DFT results

When CaCo2Si2 (I4/mmm) (+3% uniaxial strain along [110], other dimensions held) is calculated with PBEsol, the DOS near EF (about ±0.2 eV) is 0.497 states/eV per atom, the elastic strain energy is 10.45 meV/atom and the uniaxial stress (+ tensile, − compressive) is 7.194 GPa. We ran r²SCAN+rVV10 on Sc3CoAl3Sn2 (P-62m, No. 189) (at the lattice parameters of Sc3CoAl3Ge2) and found that its DOS near EF (about ±0.2 eV) is 0.276 states/eV per atom. We ran r²SCAN+D3(BJ)-ATM on VTiSiC3 (P3m1, No. 156) (at a pressure of 6 GPa) and found that its DOS near EF (about ±0.2 eV) is 0.388 states/eV per atom. We ran r2SCAN on LuAl (Pm-3m, No. 221) (-0.8% [001] uniaxial strain) and found that its DOS near EF (about ±0.2 eV) is 0.367 states/eV per atom, its average vF is 6.915 10⁵ m/s, its elastic strain energy is 0.209 meV/atom and its uniaxial stress (+ tensile, − compressive) is -0.341 GPa. When GeP (I4mm, No. 107) (at the lattice parameters of SnP) is calculated with SCAN, the DOS near EF (about ±0.2 eV) is 0.300 states/eV per atom and the average vF is 11.32 10⁵ m/s. When C3Si5 (R3m, No. 160) is calculated with r2SCAN, the DOS near EF (about ±0.2 eV) is 0.142 states/eV per atom. When BaPt4Cd (F-43m) (-2% biaxial strain in the (001) plane) is calculated with HSE06, the DOS near EF (about ±0.2 eV) is 0.473 states/eV per atom, the elastic strain energy is 9.280 meV/atom and the average in-plane stress (tensile positive) is -4.088 GPa. When Rh4TiAl5 (P4/mmm, No. 123) is calculated with rev-vdW-DF2, the DOS near EF (about ±0.2 eV) is 0.338 states/eV per atom.